Calculated properties

DFT-r2SCAN predicts that a Zn atom (bonded to 4 O; to 5 O without the defect; 3.45 Å from the defect) at interstitial H (charge +1; as a hydroxyl; nearest metals Ga at 2.4 Å, Ga at 2.5 Å, Zn at 2.7 Å, Ga at 3.0 Å and Ga at 3.1 Å) in a-InGaZnO4 (remark: not checked against measurements; a learned potential made the glass; without the cell's charged background, about 0.2 eV higher per unit of positive charge; with the core hole its sign may differ) has an initial-state Zn 1s binding-energy shift (relative to its element's mean in the defect-free film) of 0.33 eV and an initial-state Zn 1s binding-energy shift (relative to the same atom without the defect) of 0.28 eV. DFT-r2SCAN gives a Zn atom (bonded to 5 O; 2.51 Å from the defect) at interstitial H (charge +1; as a hydroxyl; nearest metals Zn at 2.3 Å, Zn at 2.4 Å, Zn at 2.5 Å, Zn at 2.6 Å and Zn at 2.7 Å) in amorphous indium-zinc oxide (1:3 In:Zn) (remark: not checked against measurements; a learned potential made the glass; without the cell's charged background, about 0.2 eV higher per unit of positive charge; with the core hole its sign may differ) an initial-state Zn 1s binding-energy shift (relative to its element's mean in the defect-free film) of 0.10 eV and an initial-state Zn 1s binding-energy shift (relative to the same atom without the defect) of 0.27 eV. DFT-r2SCAN gives a Zn atom (bonded to 4 O; 2.59 Å from the defect) at interstitial H (charge +1; as a hydroxyl; nearest metals Zn at 2.5 Å, Zn at 2.6 Å, In at 2.6 Å, In at 2.6 Å and In at 2.8 Å) in a-InGaZnO (In:Ga:Zn = 5:1:6) (remark: not checked against measurements; a learned potential made the glass; without the cell's charged background, about 0.2 eV higher per unit of positive charge; with the core hole its sign may differ) an initial-state Zn 1s binding-energy shift (relative to its element's mean in the defect-free film) of 0.20 eV and an initial-state Zn 1s binding-energy shift (relative to the same atom without the defect) of 0.09 eV. DFT-r2SCAN gives a Zn atom (bonded to 3 O; 3.40 Å from the defect) at an O vacancy holding one H (charge -1; as H on metal; the missing O was bonded to 3 In and 1 Zn; nearest metals Zn at 1.9 Å, In at 2.2 Å, In at 2.2 Å, In at 2.8 Å and Zn at 3.5 Å) in a-InGaZnO (In:Ga:Zn = 2:1:1) (remark: not checked against measurements; a learned potential made the glass; it may ionize in a larger cell; metals trap two of the electrons, and in HSE06 such forms are almost never as stable as charge +1; without the cell's charged background, about 0.2 eV higher per unit of positive charge; with the core hole its sign may differ) an initial-state Zn 1s binding-energy shift (relative to its element's mean in the defect-free film) of 0.57 eV and an initial-state Zn 1s binding-energy shift (relative to the same atom without the defect) of 0.15 eV. DFT-r2SCAN predicts that a Zn atom (bonded to 4 O; 2.29 Å from the defect) at interstitial H (charge -1; as H on metal; nearest metals In at 1.8 Å, Zn at 2.3 Å, Zn at 2.7 Å, Zn at 2.9 Å and Zn at 3.0 Å) in amorphous In-Zn oxide (In:Zn = 1:1) (remark: not checked against measurements; a learned potential made the glass; usually not the lowest form at this charge; includes a lasting rearrangement of the glass; without the cell's charged background, about 0.2 eV higher per unit of positive charge; with the core hole its sign may differ) has an initial-state Zn 1s binding-energy shift (relative to its element's mean in the defect-free film) of -0.11 eV and an initial-state Zn 1s binding-energy shift (relative to the same atom without the defect) of 0.03 eV. DFT-r2SCAN gives a Zn atom (bonded to 5 O; 3.92 Å from the defect) at an O vacancy holding one H (charge +1; as H on metal; the missing O was bonded to 2 In and 2 Zn; nearest metals In at 1.9 Å, Zn at 2.5 Å, In at 2.6 Å, Zn at 3.0 Å and Zn at 3.4 Å) in a-InGaZnO (In:Ga:Zn = 1:1:2) (remark: not checked against measurements; a learned potential made the glass; without the cell's charged background, about 0.2 eV higher per unit of positive charge; with the core hole its sign may differ) an initial-state Zn 1s binding-energy shift (relative to its element's mean in the defect-free film) of 0.10 eV and an initial-state Zn 1s binding-energy shift (relative to the same atom without the defect) of 0.11 eV. DFT-r2SCAN gives a Zn atom (bonded to 4 O; 3.26 Å from the defect) at an O vacancy (charge 0; the missing O was bonded to 3 In; nearest metals In at 1.7 Å, In at 2.0 Å, In at 2.6 Å, Zn at 3.3 Å and In at 3.6 Å) in a-InGaZnO (In:Ga:Zn = 3:1:1) (remark: not checked against measurements; a learned potential made the glass; with the core hole its sign may differ) an initial-state Zn 1s binding-energy shift (relative to its element's mean in the defect-free film) of -0.21 eV and an initial-state Zn 1s binding-energy shift (relative to the same atom without the defect) of -0.04 eV. DFT-r2SCAN predicts that a Zn atom (bonded to 5 O; 2.86 Å from the defect) at interstitial H (charge -1; as a hydroxyl; nearest metals Zn at 2.5 Å, Zn at 2.6 Å, In at 2.7 Å, In at 2.8 Å and Zn at 2.9 Å) in a-InGaZnO (In:Ga:Zn = 1:1:4) (remark: not checked against measurements; a learned potential made the glass; it may ionize in a larger cell; metals trap two of the electrons, and in HSE06 such forms are almost never as stable as charge +1; without the cell's charged background, about 0.2 eV higher per unit of positive charge; with the core hole its sign may differ) has an initial-state Zn 1s binding-energy shift (relative to its element's mean in the defect-free film) of -0.06 eV and an initial-state Zn 1s binding-energy shift (relative to the same atom without the defect) of -0.08 eV. DFT-r2SCAN predicts that a Zn atom (bonded to 4 O; 2.45 Å from the defect) at interstitial H (charge +1; as a hydroxyl; nearest metals Zn at 2.3 Å, Zn at 2.4 Å, In at 2.4 Å, Zn at 2.4 Å and In at 2.8 Å) in amorphous indium-zinc oxide (1:2 In:Zn) (remark: not checked against measurements; a learned potential made the glass; without the cell's charged background, about 0.2 eV higher per unit of positive charge; with the core hole its sign may differ) has an initial-state Zn 1s binding-energy shift (relative to its element's mean in the defect-free film) of 0.11 eV and an initial-state Zn 1s binding-energy shift (relative to the same atom without the defect) of 0.26 eV. DFT-r2SCAN gives a Zn atom (bonded to 4 O; 2.57 Å from the defect) at interstitial H (charge +1; as a hydroxyl; nearest metals Ga at 2.3 Å, Zn at 2.6 Å, Ga at 2.7 Å, Zn at 2.9 Å and Zn at 3.1 Å) in amorphous gallium-zinc oxide (1:5 Ga:Zn) (remark: not checked against measurements; a learned potential made the glass; without the cell's charged background, about 0.2 eV higher per unit of positive charge; with the core hole its sign may differ) an initial-state Zn 1s binding-energy shift (relative to its element's mean in the defect-free film) of 0.12 eV and an initial-state Zn 1s binding-energy shift (relative to the same atom without the defect) of 0.28 eV. DFT-r2SCAN predicts that a Zn atom (neighbours O at 1.93, 1.97 and 2.00 Å; H at 1.67 Å; nearest metal Zn at 2.80 Å; 1.67 Å from the defect) at interstitial H (charge -1; as H on metal; nearest metals Zn at 1.7 Å, In at 1.9 Å, Zn at 2.8 Å, Zn at 2.9 Å and Zn at 3.2 Å) in a-InGaZnO (In:Ga:Zn = 1:3:6) (remark: not checked against measurements; a learned potential made the glass; usually not the lowest form at this charge; without the cell's charged background, about 0.2 eV higher per unit of positive charge; with the core hole its sign may differ) has an initial-state Zn 1s binding-energy shift (relative to its element's mean in the defect-free film) of 0.44 eV and an initial-state Zn 1s binding-energy shift (relative to the same atom without the defect) of -0.61 eV. DFT-r2SCAN predicts that a Zn atom (bonded to 5 O; to 4 O without the defect; 2.40 Å from the defect) at interstitial H (charge -1; as a hydroxyl; nearest metals Zn at 2.4 Å, Zn at 2.4 Å, Ga at 2.5 Å, Zn at 2.6 Å and Ga at 2.8 Å) in a-InGaZnO (In:Ga:Zn = 4:2:3) (remark: not checked against measurements; a learned potential made the glass; it may ionize in a larger cell; metals trap two of the electrons, and in HSE06 such forms are almost never as stable as charge +1; without the cell's charged background, about 0.2 eV higher per unit of positive charge; with the core hole its sign may differ) has an initial-state Zn 1s binding-energy shift (relative to its element's mean in the defect-free film) of 0.23 eV and an initial-state Zn 1s binding-energy shift (relative to the same atom without the defect) of -0.49 eV. DFT-r2SCAN gives a Zn atom (bonded to 4 O; 3.28 Å from the defect) at an O vacancy holding two H (charge +2; as one H on metal and a hydroxyl; the missing O was bonded to 1 In and 3 Zn; nearest metals Zn at 1.9 Å, Zn at 2.2 Å, In at 2.3 Å, Zn at 2.8 Å and Zn at 3.1 Å) in amorphous In-Zn oxide (In:Zn = 1:5) (remark: not checked against measurements; a learned potential made the glass; without the cell's charged background, about 0.2 eV higher per unit of positive charge; with the core hole its sign may differ) an initial-state Zn 1s binding-energy shift (relative to its element's mean in the defect-free film) of 0.26 eV and an initial-state Zn 1s binding-energy shift (relative to the same atom without the defect) of -0.11 eV. DFT-r2SCAN predicts that a Zn atom (bonded to 4 O; 3.68 Å from the defect) at an O vacancy (charge 0; the missing O was bonded to 2 In and 2 Zn; nearest metals Zn at 1.6 Å, In at 1.7 Å, In at 2.4 Å, Zn at 2.4 Å and Zn at 3.7 Å) in a-InGaZnO (In:Ga:Zn = 2:1:3) (remark: not checked against measurements; a learned potential made the glass; with the core hole its sign may differ) has an initial-state Zn 1s binding-energy shift (relative to its element's mean in the defect-free film) of 0.29 eV and an initial-state Zn 1s binding-energy shift (relative to the same atom without the defect) of 0.23 eV. DFT-r2SCAN predicts that a Zn atom (bonded to 4 O; 3.80 Å from the defect) at an O vacancy (charge 0; the missing O was bonded to 2 Ga and 1 Zn; nearest metals Ga at 1.5 Å, Ga at 1.6 Å, Zn at 2.1 Å, Zn at 3.4 Å and Ga at 3.5 Å) in a-InGaZnO (In:Ga:Zn = 1:2:1) (remark: not checked against measurements; a learned potential made the glass; with the core hole its sign may differ) has an initial-state Zn 1s binding-energy shift (relative to its element's mean in the defect-free film) of -0.07 eV and an initial-state Zn 1s binding-energy shift (relative to the same atom without the defect) of 0.00 eV. DFT-r2SCAN predicts that a Zn atom (bonded to 3 O; 3.97 Å from the defect) at an O vacancy (charge 0; the missing O was bonded to 1 Ga and 3 Zn; nearest metals Ga at 1.6 Å, Zn at 1.8 Å, Zn at 2.5 Å, Zn at 2.7 Å and Ga at 3.6 Å) in amorphous gallium-zinc oxide (1:1 Ga:Zn) (remark: not checked against measurements; a learned potential made the glass; with the core hole its sign may differ) has an initial-state Zn 1s binding-energy shift (relative to its element's mean in the defect-free film) of 0.18 eV and an initial-state Zn 1s binding-energy shift (relative to the same atom without the defect) of -0.05 eV.